HfO2 on In-terminated InP(001), O atom (bonded to 2 Hf at 2.02 to 2.27 Å and 1 In at 2.17 Å; 1.6 Å into the amorphous HfO2 from the interface) in a stack by PBEsol ΔSCF on HSE06 geometries (remark: atoms' shifts narrowly missed their lab check; one small model of the interface) → core-level O 1s binding-energy shift (relative to the mean line inside the amorphous HfO2) -0.19 eV, initial-state part of the O 1s shift (relative to the mean line inside the amorphous HfO2) 0.17 eV, final-state (screening) part of the O 1s shift (relative to the mean line inside the amorphous HfO2) -0.36 eV